Simulation summary

When the (001) surface of Ni4S (space group P-421c) (10.0 Å film) is calculated with MS1 (remark: doubtful: it includes the strain energy of another functional's geometry), the E_surf is 1.83 J/m^2.
We ran r2SCAN on Y4N2STeSe (space group No. 8) and found that its density is 4.946 g cm⁻³, its avg. NN distance rNN is 2.412 Å, its cell length a is 13.55 Å, its b is 3.968 Å, its c is 10.29 Å and its β angle of the conventional unit cell is 131.0 °.